| Compound | Space group | Case | Functional | Dopant donor level below the conduction-band bottom, by HSE06 [eV] | Defect's acceptor level by HSE06, above the valence-band top [eV] | Defect's deepest level by HSE06, from the nearer band edge [eV] |
|---|---|---|---|---|---|---|
| PbZn2(PO4)2 | P21/c | F on O's site | the study of a defect in HSE06 (on r²SCAN's structures) | 2.01 | 3.87 | 2.01 |
| Cs2CaP2S6 | P21/c | Cl-on-S substitution | the study of a defect in HSE06 (with r²SCAN+rVV10's lattice and size correction) | 2.36 | 1.79 | 1.79 |